Computed values

r²SCAN+rVV10 run on NiGaTe2 [No. 122] finished: magnetic moment per atom = 0.12 μB per atom
r²SCAN run on MgGa2GeO6 [No. 2] finished: magnetic moment per atom = 0.00 μB per atom
r²SCAN run on CaGaSb2 [Pmc21] finished: magnetic moment per atom = 0.00 μB per atom
r²SCAN run on RbCeHgO3 [Pmmn] (remark: the magnetic order is undecided) finished: magnetic moment per atom = 0.00 μB per atom
r²SCAN+rVV10 run on SnSiO4 [C2] finished: magnetic moment per atom = 0.00 μB per atom
r²SCAN run on Ga2O3 [No. 70] finished: magnetic moment per atom = 0.00 μB per atom
r²SCAN+rVV10 run on BiIrO3 [No. 62] finished: magnetic moment per atom = 0.00 μB per atom
r²SCAN run on Ba4CoFeN4 [No. 2] finished: magnetic moment per atom = 0.00 μB per atom
r²SCAN run on MnV11N6H2 [No. 44] finished: magnetic moment per atom = 0.01 μB per atom
r²SCAN run on Ti2V5Al [No. 123] finished: magnetic moment per atom = 0.00 μB per atom
r²SCAN run on SrSiN2 [No. 122] finished: magnetic moment per atom = 0.00 μB per atom
r²SCAN run on Al2B [No. 14] finished: magnetic moment per atom = 0.00 μB per atom
r²SCAN run on GdBiO3 [No. 9] (remark: the magnetic order is undecided) finished: magnetic moment per atom = 0.47 μB per atom
r²SCAN run on Zr2SiN4 [No. 51] finished: magnetic moment per atom = 0.00 μB per atom
r²SCAN run on GaAlO3 [No. 194] finished: magnetic moment per atom = 0.00 μB per atom
r²SCAN run on Zr3TaOs3Si2 [No. 189] finished: magnetic moment per atom = 0.00 μB per atom